DFT results

Q: What does PBE+U give for Ni2SrB2O7 (space group C2)?
A: The net magnetization is 0.0 μB/atom.

Q: What does DFT-PBEsol give for VWN2 (space group Pmm2)?
A: The volume per atom is 9 Å³/atom.

Q: What does PBE+U give for SnAl5Gd2Ba3 (space group P-6m2)?
A: The net magnetization is 1.4 μB/atom.

Q: What does DFT (LDA) give for Ag2SeBr6 (space group Fm-3m) (remark: doubtful: it includes the strain energy of another functional's geometry)?
A: The E_form is -0.1 eV per atom.